Compound; System; Method; Remark; Quadrupole coupling C_Q of ¹⁷O [MHz]; Field-gradient asymmetry η
InGaZnO4 in a low-density amorphous state at 4.75 g/cm³; "O atom (bonded to 3 In; 3.60 Å from the defect) at interstitial H (charge -1; as a hydroxyl; nearest metals Zn at 2.4 Å, In at 2.5 Å, Zn at 2.5 Å, Zn at 2.9 Å and Ga at 3.1 Å)"; r²SCAN; "such values missed their lab check; a learned potential made the glass; metals trap two of the electrons, and in HSE06 such forms are almost never as stable as charge +1"; 5.94; 0.16